Computed values

Crystal  Space group  Method  Cell length a [Å]  Cell parameter along the c axis [Å]
Er-Co-In compound ErCo₉In₂  P6₃/mmc  DFT (PBE)  4.942  15.68